Calculated properties

Formula & Space group & Functional & Density of states within about 0.4 eV of the Fermi energy [states/eV per atom] \\
\hline
Ta3Mo4Cr & P4/mmm & DFT (r2SCAN) & 0.567 \\